Simulation summary

r2SCAN+rVV10 predicts that a surface O atom (bonded to H and Hf, and to Hf of the adsorbate; 0.1 Å above the adsorbate-free surface's top heavy atom) beside the adsorbed product of the step O-H* + HfCl4 → O-HfCl3* + HCl on hydroxylated monoclinic HfO2(-111), with 2.3 terminal OH and 2.3 bridging OH per nm² (coverage 0.76 per nm²) (remark: the product may have lower forms) has a r(O-H) of 0.96 angstrom, a r(O-Hf) of 2.15 angstrom and an interatomic distance of the O-Hf bond (substrate to adsorbate) of 2.05 angstrom. HSE06 gives the Σ5 (310)[001] symmetric tilt grain boundary in rutile SnO2 (remark: not checked against measurements) a work of separation of the interface of 1.65 J m-2.